compound & symmetry & case & theory & calculated E$_{g}$ [eV] \\
\hline
3R-moly disulfide & R3m & (0001)-plane biaxial strain: -2.4% & B1WC & 1.76 \\